First-principles data

According to DFT (r2SCAN), an O atom (bonded to 1 In, 2 Ga and 1 Zn; 2.90 Å from the defect) at an O vacancy (charge 0; the missing O was bonded to 2 In and 1 Ga; nearest metals Ga at 1.7 Å, In at 2.0 Å, In at 2.5 Å, Zn at 2.9 Å and In at 3.0 Å) in melt-quenched amorphous InGaZnO4 (quench rate 270 K/ps) (remark: such values missed their lab check; a learned potential made the glass) has a C_Q (e²qQ/h) of ¹⁷O of 3.00 MHz and a η (EFG) of 0.71.